Simulation summary

Formula; Case; Functional; Remark; F(adsorbate)-Zr(surface) bond distance [angstrom]; H-to-acceptor distance in the hydrogen bond received from oxygen [angstrom]; Vertical distance above the highest heavy atom of the adsorbate-free surface [angstrom]
surface-hydroxylated m-ZrO2(-111) (4.5 OH_br/nm²); "F atom (bonded to Zr of the surface; accepting an H bond from O) of reacted HF (split into F (on Zr) and H (on O)), coverage = 0.75/nm2"; r2SCAN+rVV10; other products may be lower; 2.03; 1.66; 0.4